When the etch step *MoO + *O → MoO2(g) (the Mo is an adatom, and takes O from the terrace) on Mo(110) whose terrace holds 0.9 O atoms per nm² (in-plane supercell area: 1.12 nm2) is calculated with r2SCAN+rVV10 (remark: other bonds change too), the r(Mo-O) at the TS, bond formed is 2.71 Å, the Mo–O distance at the saddle point, shorter of two bonds broken by the reaction is 2.03 Å, the Mo-O distance at the transition state, a bond that the reaction breaks, longer of two is 2.17 Å and the lower bound on the magnitude of the transition-state imaginary frequency is 116 cm⁻¹.